First-principles data

We ran DFT-r2SCAN on B on C's site next to S on C's site in C (space group Fd-3m) (charge -1) (remark: such values missed their lab check; one k-point can split like atoms by about 0.3 eV) and found that its defect-induced change in the 1s binding energy of one carbon atom 1.9 Å from the center of the defect (initial-state model, relative to the perfect crystal) is -1.97 eV, its initial-state EB(defective) − EB(pristine) for C 1s, averaged over 2 atoms 2.0 Å from the defect center is -1.80 eV, its defect-induced change in the 1s binding energy of one carbon atom 2.1 Å from the center of the defect (initial-state model, relative to the perfect crystal) is -0.31 eV, its initial-state EB(defective) − EB(pristine) for C 1s, averaged over 2 atoms 2.2 Å from the defect center is -1.75 eV, its C 1s binding energy shift from the defect-free crystal in the initial-state approximation, for one atom 2.6 Å from the defect centre (lower value of 2 site types at this distance) is -0.84 eV and its carbon 1s initial-state chemical shift in binding energy, referenced to the perfect lattice and averaged over the 2 atoms in the higher-valued of 2 distinct sets lying 2.6 Å from the centre of the defect is -0.73 eV.

We ran DFT-r2SCAN on the Si–O complex (Si_C–O_i) in 4H-SiC (4H structure, charge state 0, at the carbon site coordinated by 4 silicon atoms at 1.89 Å) (remark: such values missed their lab check) and found that its defect-induced change in the 1s binding energy of one carbon atom 2.8 Å from the center of the defect (initial-state model, relative to the perfect crystal) is -0.06 eV, its defect-induced change in the 1s binding energy of one carbon atom 2.9 Å from the center of the defect (initial-state model, relative to the perfect crystal) is 0.06 eV, its C 1s binding energy shift from the defect-free crystal in the initial-state approximation, for one atom 3.0 Å from the defect centre (lower value of 2 site types at this distance) is -0.45 eV, its initial-state chemical shift of the carbon 1s binding energy, referenced to the perfect lattice, for the atom with the higher value of 2 distinct kinds lying 3.0 Å from the centre of the defect is -0.14 eV, its defect-induced change in the 1s binding energy of one carbon atom 3.1 Å from the center of the defect (initial-state model, relative to the perfect crystal) is 0.23 eV and its defect-induced change in the 1s binding energy of one carbon atom 3.3 Å from the center of the defect (initial-state model, relative to the perfect crystal) is -0.25 eV.